{"formula": "hydroxylated bixbyite In2O3(111), with 3.4 bridging OH per nm²", "case": "surface O atom (bonded to 3 In, and to Hf of the adsorbate; 0.6 Å below the adsorbate-free surface's top heavy atom) beside the adsorbed product of the step O-H* + Hf(NEtMe)4 → O-Hf(NEtMe)3* + HNEtMe, coverage 0.56 per nm²", "xc": "r2SCAN ΔSCF on r2SCAN+rVV10 geometries", "remark": "its lab check passed, but had no case like this; the product may have lower forms", "EB(O 1s) (adsorbate-free surface E_vac = 0, calibrated to one experimental line) [eV]": 533.76, "O 1s relative binding energy (substrate line set to zero) [eV]": -0.11, "initial-state contribution to the O 1s core-level shift relative to the substrate peak [eV]": -0.16, "final-state contribution to the O 1s core-level shift relative to the substrate peak [eV]": 0.05}